Within DFT-PBE, double perovskite Cs<sub>2</sub>AgInBr<sub>6</sub> (at 6 GPa) (remark: without LO-TO splitting) is found to have a top zone-centre optical mode of 216 cm^-1.

Within PET-OMAD-S (machine-learned potential), Cd5Hg3Te8 in Cm (remark: without LO-TO splitting) is found to have a top zone-centre optical mode of 153 cm^-1.

Within DFT-PBE, AgLiClBr in P3m1, no. 156 (remark: without LO-TO splitting) is found to have a top zone-centre optical mode of 272 cm^-1.

Within EAM (force field), Fe<sub>2</sub>CoPtNi<sub>8</sub> in Amm2, no. 38 (remark: without LO-TO splitting) is found to have a top zone-centre optical mode of 312 cm^-1.